Calculated properties

Q: What does optB88-vdW//rev-vdW-DF2 give for SiCl(CH₃)₂(ads) → Si(CH₃)₂(ads) + Cl(ads) on the Cu(111) surface (remark: not checked against measurements)?
A: The ΔEr (each adsorbed species calculated separately) is 0.20 eV.

Task: estimate the r²SCAN+rVV10//rev-vdW-DF2 result for the CH₃CCH* → CH₃CC* + H* step on ruthenium/silicon-terminated CsCl-type RuSi(110) (remark: not checked against measurements).
Answer: ΔEr (each adsorbed species calculated separately) 0.22 eV